Computed values

Formula; System; Theory; Remark; Distance between the film's outermost cation plane and the first electrode plane [Å]; Rumpling of the electrode's first atomic plane [Å]; Electrode Bader charge (half nearest the interface) [e/nm²]; Average Bader charge per O atom in the film's outermost O layer [e]; Δz_max of the film's O beyond its outermost cations [Å]
shorted FeCAP made of (111)-oriented Pca21 HfO2 and Ru(0001) electrodes; 6 cation planes thick, hcp Ru strained to fit the film, abrupt single-domain model, polarization counted from cubic fluorite, with 1 O removed for each outermost cation at its top interface, polarized away from the top interface, at the interface that the polarization points toward; r2SCAN+rVV10; not checked against measurements; 2.78; 0.15; -0.90; -1.27; 0.77